First-principles data

Si-precovered Ru(10-15) slab (5.9 Si atoms/nm²) with adsorbed Ru(acac)3, 1.69 nm² cell, acac: acetylacetonate
functional: rev-vdW-DF2
nearest surface Si distance from adsorbate O: 1.88 angstrom
nearest surface Ru distance from adsorbate C: 2.22 angstrom
nearest surface Ru distance from adsorbate O: 2.00 angstrom
longest C-C bond length in the adsorbate: 1.53 angstrom
largest Ru-O bond length inside the adsorbate: 2.13 angstrom
largest C-O bond length inside the adsorbate: 1.42 angstrom

a (110) superlattice of perovskite SrTiO3 and CaTiO3, 3 and 1 cation planes in turn, stress-free, space group Pnc2, pseudocubic axes a ≤ b
functional: r2SCAN+rVV10
remark: not checked against measurements; omits the quantum motion that keeps real SrTiO3 non-polar
site-averaged Ti polar displacement δa: 0.000 angstrom
mean polar off-centring of titanium along the b axis: 0.000 angstrom
average polar shift of Ti in the c direction: 0.097 angstrom

hexafluoroacetylacetone (enol) adsorbed on GaN(0001), with NH2 on three in four of the top Ga atoms and NH3 on the rest, coverage 0.95 per nm², intact
functional: r2SCAN+rVV10
remark: the slab has an unscreened polarization field; at best metastable, as a reacted form is lower in r2SCAN+rVV10
net QTAIM charge of the adsorbate: -0.07 e
change in vacuum level on adsorption: 0.17 eV

clean W(110), C atom (in C8H21N2Si; bonded to H, N and C, and to 2 W of the surface) of reacted SiH2(NEt2)2 (split into C8H21N2Si (on W) and H (on W)), coverage 0.67 × 10¹⁴ cm⁻²
functional: r2SCAN on r2SCAN+rVV10 geometries
remark: other products may be lower
ground-state partial charge on C from Bader analysis: 0.01 e
final-state partial charge on C from Bader analysis, including the charge of the core hole: -0.81 e
adsorbate Bader electron gain in the core-hole state (overstates charge transfer): 0.71

diamond-cubic Ge [Fd-3m], Pt on Ge's site, at the measured lattice, charge +1, spin 1/2, about C3v symmetry, nucleus: Ge with 4 Ge at 2.44 to 2.46 Å, 4.05 Å from the atom with the most spin, mean of 3 alike
functional: r2SCAN on HSE06 geometries
remark: sensitive to the k-mesh; rough, as it's sensitive to the k-mesh; the isotropic part lacks core polarization
isotropic ⁷³Ge hyperfine constant: -22.1 MHz
anisotropic ⁷³Ge hyperfine coupling constant b (A∥ = a + 2b): -1.93 MHz

orthorhombic Si2N2O [Cmc2_1, orthorhombic], silicon-site cobalt, spin-polarized, total moment 4 μB at charge state -1 and 3 μB at charge state -2
functional: r²SCAN
remark: such values missed their lab check
lattice relaxation energy in charge state -1, starting from the relaxed structure of charge state -2: 0.69 eV
S (q = -1, from the q = -2 geometry): 10
effective phonon energy at charge -1, -1/-2 configuration coordinate: 53 meV
lattice relaxation energy in charge state -2, starting from the relaxed structure of charge state -1: 0.68 eV
S (q = -2, from the q = -1 geometry): 10
effective phonon energy at charge -2, -1/-2 configuration coordinate: 51 meV

initial complex formed between Nb(NH2)3F2 and NH3 in the gas phase before protolytic cleavage to Nb(NH2)4F and HF, singlet state
functional: PW6B95-D3(BJ)//ωB97X-D3(BJ)
remark: not checked against measurements
298 K enthalpy referenced to the isolated reactants: -54.1 kJ mol⁻¹

amorphous gallium-zinc oxide (1:1 Ga:Zn), O atom (bonded to 1 Ga and 3 Zn at 1.88 to 2.13 Å), defect-free, melt-quenched sample 3
functional: LAK on r2SCAN geometries
remark: such values missed their lab check; a learned potential made the glass
¹⁷O quadrupolar coupling constant C_Q: -1.62 MHz